First-principles data

TiTa2Ge2 (space group #127) was studied in DFT (LDA), where its calculated energy gap equals 0.00 eV.
Within SG4, Hg2Tl4SeS (space group #10) is found to have a bulk modulus of 20 GPa.
In2SnSTe2 (space group #156) (in the unit cell of In2GeSTe2) was studied in r2SCAN+SOC, where its mean density of states in a window of roughly ±0.2 eV centred on EF equals 0.425 states/eV per atom.
Within rVV10, MnSnSe4 (space group #10) (AFM ↑↓↑↓) is found to have a mean density of states in a window of roughly ±0.4 eV centred on EF of 0.407 states/eV per atom and a highest spin magnetic moment among all atomic sites of 2.817 μ_B.
Within MACE-MPA-0 (machine-learned potential), VCu5 (space group #65) (remark: without LO-TO splitting) is found to have a top zone-centre optical mode of 223 cm^-1.
Al3Cu4 (space group #139) was studied in MS-B86bl, where its mean density of states in a window of roughly ±0.2 eV centred on EF equals 0.190 states/eV per atom.
Within DFT-PBEsol, Au3Cu2 (space group P-3m1) (+1.2% uniaxial strain along [11-20]) is found to have an atomic volume of 15.9 Å³/atom.
Ru2Co2Cu (space group I4mm) was studied in DFT-r2SCAN (remark: doubtful), where its ΔEf equals 0.25 eV/atom.
Within SevenNet-0 (machine-learned potential), VNiAs (space group #62) is found to have a ΔEf of -0.44 eV/atom.
W2V2STe7 (space group #156) was studied in rev-vdW-DF2, where its net magnetization equals 0.13 Bohr magnetons per atom.
Within DD-PBE0, Rb2NaTa3O9 (space group #164) is found to have a calculated energy gap of 3.59 eV.
zinc-blende GaN (-0.8% strain applied along the [110] axis) was studied in GLLB-SC, where its hole effective mass mh* harmonically averaged over directions equals 0.422 m_0. When unstrained GaN (hexagonal, P63mc) is measured, the hole mass is 0.8 m_e (300 K).
ScTiAg4 (space group #123) was studied in DFT (LDA) (remark: doubtful: it includes the strain energy of another functional's geometry), where its ΔEf equals -0.17 eV/atom.
Within optB86b-vdW, rhombohedral Cr2Se3 (space group #148) is found to have a net magnetization of 1.20 Bohr magnetons per atom.
Within G0W0+BSE, BaPbCl4 (space group #123) is found to have a refractive index at 589 nm including excitonic effects of 1.972.
Within optB88-vdW, LaPtO4 (space group P-1) is found to have a mean density of states in a window of roughly ±0.2 eV centred on EF of 0.553 states/eV per atom.
Within PET-OMat-S (machine-learned potential), Pb2CdSeTe2 (space group #139) is found to have a Hill-averaged shear modulus GH of 19.23 GPa, a Hill-averaged Young's modulus of 48.60 GPa, a stiffness matrix element C11 of 51.38 GPa, a stiffness matrix element C12 of 31.31 GPa, a stiffness matrix element C13 of 13.75 GPa and a stiffness matrix element C33 of 89.74 GPa.
ZnHfO3 (space group R-3c) was studied in MACE-MPA-0 (machine-learned potential), where its ΔEf equals -2.80 eV/atom.
Within WC, Zn7CuO8 (space group P4/mmm) is found to have a calculated energy gap of 0.00 eV.
Within r2SCAN+rVV10, In5MnPt6 (space group #71) is found to have a net magnetization of 0.38 Bohr magnetons per atom.
Within PET-OMAD-S (machine-learned potential), CdAsP (space group R3m) (remark: without LO-TO splitting) is found to have a top zone-centre optical mode of 287 cm^-1.
Within DFT-r2SCAN, Ru3Cu2Si5 (space group #166) is found to have a mean density of states in a window of roughly ±0.2 eV centred on EF of 0.508 states/eV per atom.
scheelite-type YVO4 (space group I41/a) was studied in DFT-HSE06, where its calculated smallest valence-to-conduction band gap at the same k-point equals 4.488 eV and its hole effective mass mh* harmonically averaged over directions equals 2.331 m_0. Measurements on YVO4 (I41/amd) find a band gap of 3.8 eV.
Within rev-vdW-DF2, Fe6SiC2F6 (space group P-31m) (remark: doubtful) is found to have an atomic volume of 11.0 Å³/atom.